Simulation summary

A neutral Pt-on-In antisite in Pt4InP (P4/mmm) (24-atom cell, from the pure elements) was studied in r2SCAN meta-GGA, where its formation energy E_f equals 2.1 eV.
A neutral vacancy on the barium sublattice (V_Ba) in ordered BaMg0.5Zn1.5Al2 (P-4m2, #115) (30-atom cell, from the pure elements) was studied in DFT (PBEsol), where its formation energy E_f equals 3.3 eV.
A neutral vacancy on the nitrogen sublattice (V_N) (site 1 of 2) in ordered Ga2.5Al0.5NP2 (Cm, #8) (36-atom cell, from the pure elements) was studied in DFT-LDA (remark: doubtful: it includes the strain energy of another functional's geometry), where its formation energy E_f equals 2.4 eV.
Within r2SCAN meta-GGA, a neutral Zr vacancy (site 1 of 3) in Hf3Zr3C2N4 (P3m1) (36-atom cell, from the pure elements) is found to have a formation energy E_f of 5.2 eV.
Within r2SCAN+SOC, a neutral Au vacancy (5-fold site) in La2Au3AgAl4 (P-4m2) (30-atom cell, from the pure elements) (remark: doubtful: it includes the strain energy of another functional's geometry) is found to have a formation energy E_f of 3.1 eV.
Within PET-OMat-S (machine-learned potential), the neutral tellurium self-interstitial (Te_i) in Pt2Te3 (R-3c, #167) (30-atom cell, Te-rich) is found to have a formation energy E_f of 2.0 eV.
Within N12, a neutral C vacancy in MgCo6GaC2 (Fm-3m) (40-atom cell, from the pure elements) (remark: doubtful: it includes the strain energy of another functional's geometry) is found to have a formation energy E_f of 1.6 eV.
Within HSE06 hybrid DFT, a neutral aluminum-on-hafnium antisite defect (Al_Hf) in HfIr4Al3 (P4/mmm, #123) (32-atom cell, from the pure elements) (remark: doubtful: it includes the strain energy of another functional's geometry) is found to have a formation energy E_f of 0.5 eV.
Within HSE06 hybrid DFT, a neutral iridium-on-vanadium antisite defect (Ir_V) in VIr2Co (P4/mmm, #123) (32-atom cell, from the pure elements) (remark: doubtful: it includes the strain energy of another functional's geometry) is found to have a formation energy E_f of 3.0 eV.
A neutral Si interstitial in Si7C5Ge2 (Imm2) (28-atom cell, from the pure elements) was studied in DFT-LDA (remark: doubtful: it includes the strain energy of another functional's geometry), where its formation energy E_f equals 2.5 eV.
Within DFT (PBEsol), the neutral phosphorus self-interstitial (P_i) in Ga6PSb5 (Pmm2, #25) (24-atom cell, from the pure elements) is found to have a formation energy E_f of 1.5 eV.
Within PET-MAD-S 1.6 (machine-learned potential), a neutral vacancy on the tantalum sublattice (V_Ta) in TaWS2Se2 (P3m1, #156) (24-atom cell, from the pure elements) (remark: doubtful: it includes the strain energy of another functional's geometry) is found to have a formation energy E_f of 4.3 eV.
A neutral C vacancy (next to 3 Hf and 3 Ti) in TiHf2C2N (P3m1) (24-atom cell, from the pure elements) was studied in DFT (PBEsol), where its formation energy E_f equals 1.4 eV.
Within LAK, a neutral vacancy on the hafnium sublattice (V_Hf) in Hf2NbC3 (P-3m1, #164) (24-atom cell, from the pure elements) (remark: doubtful: it includes the strain energy of another functional's geometry) is found to have a formation energy E_f of 7.8 eV.
Within vdW-DF-cx, a neutral Se-on-Pb antisite in Li2PbGeSe4 (I-42m) (32-atom cell, from the pure elements) (remark: doubtful: it includes the strain energy of another functional's geometry) is found to have a formation energy E_f of 2.3 eV.
Within r2SCAN+D4, a neutral arsenic-on-aluminum antisite defect (As_Al) (next to 3 As and 1 Sb) in Al6As5Sb (C222, #21) (24-atom cell, from the pure elements) is found to have a formation energy E_f of 2.4 eV.
Within r2SCAN+D3(BJ), a neutral In vacancy (next to 4 As) in In3GaAs3Sb (Amm2) (32-atom cell, from the pure elements) (remark: doubtful: it includes the strain energy of another functional's geometry) is found to have a formation energy E_f of 3.8 eV.
A neutral zirconium-on-cobalt antisite defect (Zr_Co) in Zr3Co2In3 (P31m, #157) (24-atom cell, from the pure elements) was studied in r2SCAN+rVV10, where its formation energy E_f equals 2.4 eV.
A neutral vacancy on the selenium sublattice (V_Se) (site 1 of 4) in Cd5HgSe4Te2 (Cm, #8) (36-atom cell, from the pure elements) was studied in r2SCAN meta-GGA, where its formation energy E_f equals 2.9 eV.
A neutral vacancy on the calcium sublattice (V_Ca) in CaIr2Si (I4_1/amd, #141) (32-atom cell, from the pure elements) was studied in GAM (remark: doubtful: it includes the strain energy of another functional's geometry), where its formation energy E_f equals 3.0 eV.
Within r2SCAN meta-GGA, a neutral nickel-on-platinum antisite defect (Ni_Pt) in FeCoPtNi (I-4m2, #119) (32-atom cell, from the pure elements) is found to have a formation energy E_f of 0.6 eV.
Within PET-OMAD-S (machine-learned potential), a neutral Au vacancy (site 4 of 4) in Pd2Au8Al (P-1) (33-atom cell, from the pure elements) is found to have a formation energy E_f of 0.7 eV.
Within r2SCAN+D3(BJ), a neutral vacancy on the phosphorus sublattice (V_P) (next to 2 B) in AlB2P2As (Cmc2_1, #36) (72-atom cell, from the pure elements) (remark: doubtful: it includes the strain energy of another functional's geometry) is found to have a formation energy E_f of 3.0 eV.
A neutral aluminum-on-platinum antisite defect (Al_Pt) in BaPtAl2 (Cmcm, #63) (32-atom cell, from the pure elements) was studied in r2SCAN+SOC, where its formation energy E_f equals 2.5 eV.